Computed values

Crystal & Symmetry & System & Method & Remark & Result \\
\hline
Zr2NiRuSb2 & I-42d & holes & r²SCAN + spin-orbit coupling & The undoped crystal's own electrons and holes change the coefficient by 10 μV/K or more up to 10¹⁸ per cm³ at 600 K and up to 10¹⁹ at 900 K, and the second set's often at heavier doping and lower temperature too. Those values, of which some even have their sign reversed, hang on the gap, and on giving electrons and holes the same relaxation time. HSE06 gives these bands a gap of 0.83 eV & Seebeck coefficient at room temperature and a carrier concentration of 1e+18 cm⁻³ 458 μV/K; Seebeck coefficient at room temperature and a carrier concentration of 1e+19 cm⁻³ 269 μV/K; Seebeck coefficient at room temperature and a carrier concentration of 1e+20 cm⁻³ 137 μV/K; Seebeck coefficient at room temperature and a carrier concentration of 1e+21 cm⁻³ 107 μV/K \\
Zr3Ni4Ge4 & Immm & holes & r²SCAN + spin-orbit coupling & The undoped crystal's own electrons and holes change the coefficient by 10 μV/K or more up to 10²⁰ per cm³ at 300 K, up to 10²¹ at 600 K and up to 10²¹ at 900 K, and the second set's often at heavier doping and lower temperature too. Those values hang on the overlap, and on giving electrons and holes the same relaxation time. HSE06 gives these bands no gap & Seebeck coefficient at room temperature and a carrier concentration of 1e+18 cm⁻³ 11 μV/K; Seebeck coefficient at room temperature and a carrier concentration of 1e+19 cm⁻³ 11 μV/K; Seebeck coefficient at room temperature and a carrier concentration of 1e+20 cm⁻³ 13 μV/K; Seebeck coefficient at room temperature and a carrier concentration of 1e+21 cm⁻³ 20 μV/K \\
Bi3O4F & P2/c, #13 & electron transport & HSE06 + spin-orbit coupling & - & Seebeck coefficient at room temperature and a carrier concentration of 1e+18 cm⁻³ -429 μV/K; Seebeck coefficient at room temperature and a carrier concentration of 1e+19 cm⁻³ -237 μV/K; Seebeck coefficient at room temperature and a carrier concentration of 1e+20 cm⁻³ -86 μV/K; Seebeck coefficient at room temperature and a carrier concentration of 1e+21 cm⁻³ -49 μV/K \\
Zr2Ni2InSb & I-42d, #122 & electron transport & r²SCAN + spin-orbit coupling & The undoped crystal's own electrons and holes change the coefficient by 10 μV/K or more up to 10¹⁸ per cm³ at 600 K and up to 10¹⁹ at 900 K, and the second set's often at heavier doping and lower temperature too. Those values hang on the gap, and on giving electrons and holes the same relaxation time. HSE06 gives these bands a gap of 0.58 eV & Seebeck coefficient at room temperature and a carrier concentration of 1e+18 cm⁻³ -573 μV/K; Seebeck coefficient at room temperature and a carrier concentration of 1e+19 cm⁻³ -376 μV/K; Seebeck coefficient at room temperature and a carrier concentration of 1e+20 cm⁻³ -186 μV/K; Seebeck coefficient at room temperature and a carrier concentration of 1e+21 cm⁻³ -47 μV/K \\
Cd4SeS3 & Pmn21, #31 & positive charge carriers (holes) & r²SCAN + spin-orbit coupling & - & Seebeck coefficient at room temperature and a carrier concentration of 1e+18 cm⁻³ 541 μV/K; Seebeck coefficient at room temperature and a carrier concentration of 1e+19 cm⁻³ 346 μV/K; Seebeck coefficient at room temperature and a carrier concentration of 1e+20 cm⁻³ 171 μV/K; Seebeck coefficient at room temperature and a carrier concentration of 1e+21 cm⁻³ 69 μV/K \\
NaBaScSi2O7 & P21/m, #11 & positive charge carriers (holes) & r²SCAN + spin-orbit coupling & - & Seebeck coefficient at room temperature and a carrier concentration of 1e+18 cm⁻³ 689 μV/K; Seebeck coefficient at room temperature and a carrier concentration of 1e+19 cm⁻³ 491 μV/K; Seebeck coefficient at room temperature and a carrier concentration of 1e+20 cm⁻³ 296 μV/K; Seebeck coefficient at room temperature and a carrier concentration of 1e+21 cm⁻³ 116 μV/K \\
KNdTe2 & R-3m, #166 & electron transport & r²SCAN + spin-orbit coupling & - & Seebeck coefficient at room temperature and a carrier concentration of 1e+18 cm⁻³ -526 μV/K; Seebeck coefficient at room temperature and a carrier concentration of 1e+19 cm⁻³ -330 μV/K; Seebeck coefficient at room temperature and a carrier concentration of 1e+20 cm⁻³ -150 μV/K; Seebeck coefficient at room temperature and a carrier concentration of 1e+21 cm⁻³ -43 μV/K \\
BaYAuTeSe2 & Cmcm, #63 & electron transport & HSE06 + spin-orbit coupling & - & Seebeck coefficient at room temperature and a carrier concentration of 1e+18 cm⁻³ -519 μV/K; Seebeck coefficient at room temperature and a carrier concentration of 1e+19 cm⁻³ -322 μV/K; Seebeck coefficient at room temperature and a carrier concentration of 1e+20 cm⁻³ -137 μV/K; Seebeck coefficient at room temperature and a carrier concentration of 1e+21 cm⁻³ -31 μV/K \\
IrBi2 & P21/c & electrons & HSE06 + spin-orbit coupling & - & Seebeck coefficient at room temperature and a carrier concentration of 1e+18 cm⁻³ -68 μV/K; Seebeck coefficient at room temperature and a carrier concentration of 1e+19 cm⁻³ -128 μV/K; Seebeck coefficient at room temperature and a carrier concentration of 1e+20 cm⁻³ -78 μV/K; Seebeck coefficient at room temperature and a carrier concentration of 1e+21 cm⁻³ -46 μV/K \\
Ag3TaTe4 & P-43m & electrons & r²SCAN + spin-orbit coupling & The undoped crystal's own electrons and holes change the coefficient by 10 μV/K or more up to 10¹⁸ per cm³ at 900 K, and the second set's often at heavier doping and lower temperature too. Those values hang on the gap, and on giving electrons and holes the same relaxation time. r2SCAN usually makes a gap too narrow. HSE06 gives these bands a gap of 1.75 eV & Seebeck coefficient at room temperature and a carrier concentration of 1e+18 cm⁻³ -618 μV/K; Seebeck coefficient at room temperature and a carrier concentration of 1e+19 cm⁻³ -420 μV/K; Seebeck coefficient at room temperature and a carrier concentration of 1e+20 cm⁻³ -227 μV/K; Seebeck coefficient at room temperature and a carrier concentration of 1e+21 cm⁻³ -65 μV/K \\
Ge3SiO8 & P3221 & holes & HSE06 + spin-orbit coupling & The holes are so heavy that they may hop rather than move in bands, which the calculation assumes & Seebeck coefficient at room temperature and a carrier concentration of 1e+18 cm⁻³ 795 μV/K; Seebeck coefficient at room temperature and a carrier concentration of 1e+19 cm⁻³ 597 μV/K; Seebeck coefficient at room temperature and a carrier concentration of 1e+20 cm⁻³ 399 μV/K; Seebeck coefficient at room temperature and a carrier concentration of 1e+21 cm⁻³ 202 μV/K \\
Bi3CuS5 & C2/m, #12 & positive charge carriers (holes) & r²SCAN + spin-orbit coupling & The undoped crystal's own electrons and holes change the coefficient by 10 μV/K or more up to 10¹⁹ per cm³ at 300 K, up to 10²⁰ at 600 K and up to 10²⁰ at 900 K, and the second set's often at heavier doping and lower temperature too. Those values, of which some even have their sign reversed, hang on the gap, and on giving electrons and holes the same relaxation time. r2SCAN usually makes a gap too narrow. HSE06 gives these bands a gap of 0.38 eV & Seebeck coefficient at room temperature and a carrier concentration of 1e+18 cm⁻³ -18 μV/K; Seebeck coefficient at room temperature and a carrier concentration of 1e+19 cm⁻³ 209 μV/K; Seebeck coefficient at room temperature and a carrier concentration of 1e+20 cm⁻³ 209 μV/K; Seebeck coefficient at room temperature and a carrier concentration of 1e+21 cm⁻³ 69 μV/K \\
LaNbO3(TeO3) & P-1, #2 & positive charge carriers (holes) & r²SCAN + spin-orbit coupling & The holes are so heavy that they may hop rather than move in bands, which the calculation assumes & Seebeck coefficient at room temperature and a carrier concentration of 1e+18 cm⁻³ 693 μV/K; Seebeck coefficient at room temperature and a carrier concentration of 1e+19 cm⁻³ 494 μV/K; Seebeck coefficient at room temperature and a carrier concentration of 1e+20 cm⁻³ 295 μV/K; Seebeck coefficient at room temperature and a carrier concentration of 1e+21 cm⁻³ 83 μV/K \\
CaMoO4 & I41/amd, #141 & electron transport & HSE06 + spin-orbit coupling & - & Seebeck coefficient at room temperature and a carrier concentration of 1e+18 cm⁻³ -514 μV/K; Seebeck coefficient at room temperature and a carrier concentration of 1e+19 cm⁻³ -318 μV/K; Seebeck coefficient at room temperature and a carrier concentration of 1e+20 cm⁻³ -139 μV/K; Seebeck coefficient at room temperature and a carrier concentration of 1e+21 cm⁻³ -37 μV/K \\
BaCuTeF & P4/nmm, #129 & positive charge carriers (holes) & r²SCAN + spin-orbit coupling & The undoped crystal's own electrons and holes change the coefficient by 10 μV/K or more up to 10¹⁸ per cm³ at 900 K, and the second set's often at heavier doping and lower temperature too. Those values hang on the gap, and on giving electrons and holes the same relaxation time. r2SCAN usually makes a gap too narrow. HSE06 gives these bands a gap of 1.72 eV & Seebeck coefficient at room temperature and a carrier concentration of 1e+18 cm⁻³ 495 μV/K; Seebeck coefficient at room temperature and a carrier concentration of 1e+19 cm⁻³ 297 μV/K; Seebeck coefficient at room temperature and a carrier concentration of 1e+20 cm⁻³ 112 μV/K; Seebeck coefficient at room temperature and a carrier concentration of 1e+21 cm⁻³ 45 μV/K \\
gamma-GeSe & - & positive charge carriers (holes) & HSE06 + spin-orbit coupling & - & Seebeck coefficient at room temperature and a carrier concentration of 1e+18 cm⁻³ 205 μV/K; Seebeck coefficient at room temperature and a carrier concentration of 1e+19 cm⁻³ 245 μV/K; Seebeck coefficient at room temperature and a carrier concentration of 1e+20 cm⁻³ 74 μV/K \\
K2Zr(IO3)6 & R-3, #148 & positive charge carriers (holes) & HSE06 + spin-orbit coupling & - & Seebeck coefficient at room temperature and a carrier concentration of 1e+18 cm⁻³ 666 μV/K; Seebeck coefficient at room temperature and a carrier concentration of 1e+19 cm⁻³ 468 μV/K; Seebeck coefficient at room temperature and a carrier concentration of 1e+20 cm⁻³ 273 μV/K; Seebeck coefficient at room temperature and a carrier concentration of 1e+21 cm⁻³ 98 μV/K \\
LaCuOSe & P4/nmm, #129 & electron transport & r²SCAN + spin-orbit coupling & - & Seebeck coefficient at room temperature and a carrier concentration of 1e+18 cm⁻³ -468 μV/K; Seebeck coefficient at room temperature and a carrier concentration of 1e+19 cm⁻³ -274 μV/K; Seebeck coefficient at room temperature and a carrier concentration of 1e+20 cm⁻³ -105 μV/K; Seebeck coefficient at room temperature and a carrier concentration of 1e+21 cm⁻³ -27 μV/K \\
NbO2 & P21/c, #14 & positive charge carriers (holes) & HSE06 + spin-orbit coupling & - & Seebeck coefficient at room temperature and a carrier concentration of 1e+18 cm⁻³ 635 μV/K; Seebeck coefficient at room temperature and a carrier concentration of 1e+19 cm⁻³ 437 μV/K; Seebeck coefficient at room temperature and a carrier concentration of 1e+20 cm⁻³ 246 μV/K; Seebeck coefficient at room temperature and a carrier concentration of 1e+21 cm⁻³ 96 μV/K \\
Bi6MoO12 & R-3, #148 & electron transport & r²SCAN + spin-orbit coupling & - & Seebeck coefficient at room temperature and a carrier concentration of 1e+18 cm⁻³ -538 μV/K; Seebeck coefficient at room temperature and a carrier concentration of 1e+19 cm⁻³ -346 μV/K; Seebeck coefficient at room temperature and a carrier concentration of 1e+20 cm⁻³ -193 μV/K; Seebeck coefficient at room temperature and a carrier concentration of 1e+21 cm⁻³ -96 μV/K \\
AgZnInF6 & P-31c, #163 & positive charge carriers (holes) & HSE06 + spin-orbit coupling & The holes are so heavy that they may hop rather than move in bands, which the calculation assumes & Seebeck coefficient at room temperature and a carrier concentration of 1e+18 cm⁻³ 792 μV/K; Seebeck coefficient at room temperature and a carrier concentration of 1e+19 cm⁻³ 594 μV/K; Seebeck coefficient at room temperature and a carrier concentration of 1e+20 cm⁻³ 395 μV/K; Seebeck coefficient at room temperature and a carrier concentration of 1e+21 cm⁻³ 196 μV/K \\
SbP3O9 & Cc & electrons & r²SCAN + spin-orbit coupling & - & Seebeck coefficient at room temperature and a carrier concentration of 1e+18 cm⁻³ -584 μV/K; Seebeck coefficient at room temperature and a carrier concentration of 1e+19 cm⁻³ -387 μV/K; Seebeck coefficient at room temperature and a carrier concentration of 1e+20 cm⁻³ -202 μV/K; Seebeck coefficient at room temperature and a carrier concentration of 1e+21 cm⁻³ -73 μV/K \\
Al2SiTe & I-42d & holes & r²SCAN + spin-orbit coupling & The undoped crystal's own electrons and holes change the coefficient by 10 μV/K or more up to 10¹⁸ per cm³ at 900 K, and the second set's often at heavier doping and lower temperature too. Those values hang on the gap, and on giving electrons and holes the same relaxation time. r2SCAN usually makes a gap too narrow. HSE06 gives these bands a gap of 1.45 eV & Seebeck coefficient at room temperature and a carrier concentration of 1e+18 cm⁻³ 444 μV/K; Seebeck coefficient at room temperature and a carrier concentration of 1e+19 cm⁻³ 266 μV/K; Seebeck coefficient at room temperature and a carrier concentration of 1e+20 cm⁻³ 136 μV/K; Seebeck coefficient at room temperature and a carrier concentration of 1e+21 cm⁻³ 50 μV/K \\
Ba3MoO6 & C2/m, #12 & electron transport & r²SCAN + spin-orbit coupling & - & Seebeck coefficient at room temperature and a carrier concentration of 1e+18 cm⁻³ -507 μV/K; Seebeck coefficient at room temperature and a carrier concentration of 1e+19 cm⁻³ -312 μV/K; Seebeck coefficient at room temperature and a carrier concentration of 1e+20 cm⁻³ -152 μV/K; Seebeck coefficient at room temperature and a carrier concentration of 1e+21 cm⁻³ -65 μV/K \\
BaZnAsF & P4/nmm & electrons & HSE06 + spin-orbit coupling & - & Seebeck coefficient at room temperature and a carrier concentration of 1e+18 cm⁻³ -371 μV/K; Seebeck coefficient at room temperature and a carrier concentration of 1e+19 cm⁻³ -185 μV/K; Seebeck coefficient at room temperature and a carrier concentration of 1e+20 cm⁻³ -50 μV/K \\
Ca2SiB2O7 & P-421m & electrons & HSE06 + spin-orbit coupling & - & Seebeck coefficient at room temperature and a carrier concentration of 1e+18 cm⁻³ -419 μV/K; Seebeck coefficient at room temperature and a carrier concentration of 1e+19 cm⁻³ -227 μV/K; Seebeck coefficient at room temperature and a carrier concentration of 1e+20 cm⁻³ -78 μV/K \\
Ca4TiN4 & P-1, #2 & positive charge carriers (holes) & HSE06 + spin-orbit coupling & - & Seebeck coefficient at room temperature and a carrier concentration of 1e+18 cm⁻³ 611 μV/K; Seebeck coefficient at room temperature and a carrier concentration of 1e+19 cm⁻³ 414 μV/K; Seebeck coefficient at room temperature and a carrier concentration of 1e+20 cm⁻³ 222 μV/K; Seebeck coefficient at room temperature and a carrier concentration of 1e+21 cm⁻³ 80 μV/K \\
CuAlGeSe4 & I-4, #82 & positive charge carriers (holes) & HSE06 + spin-orbit coupling & - & Seebeck coefficient at room temperature and a carrier concentration of 1e+18 cm⁻³ 524 μV/K; Seebeck coefficient at room temperature and a carrier concentration of 1e+19 cm⁻³ 335 μV/K; Seebeck coefficient at room temperature and a carrier concentration of 1e+20 cm⁻³ 187 μV/K; Seebeck coefficient at room temperature and a carrier concentration of 1e+21 cm⁻³ 79 μV/K \\
Cs2LiPO4 & Cmc21, #36 & electron transport & HSE06 + spin-orbit coupling & - & Seebeck coefficient at room temperature and a carrier concentration of 1e+18 cm⁻³ -388 μV/K; Seebeck coefficient at room temperature and a carrier concentration of 1e+19 cm⁻³ -199 μV/K; Seebeck coefficient at room temperature and a carrier concentration of 1e+20 cm⁻³ -60 μV/K \\
CsYCdSe3 & Cmcm, #63 & electron transport & r²SCAN + spin-orbit coupling & - & Seebeck coefficient at room temperature and a carrier concentration of 1e+18 cm⁻³ -498 μV/K; Seebeck coefficient at room temperature and a carrier concentration of 1e+19 cm⁻³ -303 μV/K; Seebeck coefficient at room temperature and a carrier concentration of 1e+20 cm⁻³ -131 μV/K; Seebeck coefficient at room temperature and a carrier concentration of 1e+21 cm⁻³ -54 μV/K \\
CaBiO3 & R3, #146 & positive charge carriers (holes) & HSE06 + spin-orbit coupling & The holes are so heavy that they may hop rather than move in bands, which the calculation assumes & Seebeck coefficient at room temperature and a carrier concentration of 1e+18 cm⁻³ 783 μV/K; Seebeck coefficient at room temperature and a carrier concentration of 1e+19 cm⁻³ 585 μV/K; Seebeck coefficient at room temperature and a carrier concentration of 1e+20 cm⁻³ 387 μV/K; Seebeck coefficient at room temperature and a carrier concentration of 1e+21 cm⁻³ 191 μV/K \\
ZnAlAsSe & R3m, #160 & electron transport & HSE06 + spin-orbit coupling & - & Seebeck coefficient at room temperature and a carrier concentration of 1e+18 cm⁻³ -248 μV/K; Seebeck coefficient at room temperature and a carrier concentration of 1e+19 cm⁻³ -90 μV/K; Seebeck coefficient at room temperature and a carrier concentration of 1e+20 cm⁻³ -57 μV/K \\